Computed values

When C on Al's site next to La on Al's site in alpha-Al2O3 [R-3c] (charge +2, C1 symmetry) is calculated with DFT-r2SCAN, the average distance between the defect C atom and 3 neighboring O atoms is 1.294 angstrom and the total spin moment m_spin is 1 μ_B.